Calculated properties

As2S2Se (P21/c), 2D slab, 2L by HISS => conduction band minimum below the vacuum level 3.6 eV
(110) Ga2PBi surface (I-42d), 8.3 Å thick layer by HISS => conduction band minimum below the vacuum level 3.6 eV
(001) KGeTe3 surface (P-1), 13.0 Å thick layer by r2SCAN+rVV10 => conduction band minimum below the vacuum level 3.2 eV
(001) K2MgH4 surface (I4/mmm), 13.4 Å thick layer by PBEsol => conduction band minimum below the vacuum level 0.7 eV
SrO2 (Immm), (100) surface, 14.7 Å film by HSE06 => conduction band minimum below the vacuum level 0.8 eV
zirconium dioxide, (110) surface slab, ~7 Å thick, outermost Zr replaced by Hf by WC => conduction band minimum below the vacuum level 2.8 eV
ZnIn2SnSb4 (I-42m), (100) surface, 6.4 Å film by PBEsol => conduction band minimum below the vacuum level 4.7 eV
(001) Pb3Sn2SeTe4 surface (I4/mmm), 15.8 Å thick layer by r2SCAN => conduction band minimum below the vacuum level 3.5 eV